vacuum-separated HfO2 (001) slab containing 2 cation planes and constructed from the non-centrosymmetric orthorhombic structure (space group Pca2_1), polar axis ∥ c, 2 (O → 2 F)/26 Å² on each face, +/− faces defined by as-cut P / r²SCAN+rVV10 (remark: not checked against measurements; the film left that phase as it relaxed, and what it became depends on the search) / out-of-plane distance between metal-ion layers 1 and 2, numbered from the positively poled face 2.803 Å
m-phase Hf0.5Zr0.5O2 (P21/c) with a cerium content of 6.25% of all cations, cell and ions relaxed to zero stress, single Hf15Zr15Ce2O64 SQS cell / r²SCAN+rVV10 / mean BEC of Ce 5.49 e / mean BEC of Hf 5.22 e / mean BEC of Zr 5.28 e / mean BEC of O -2.63 e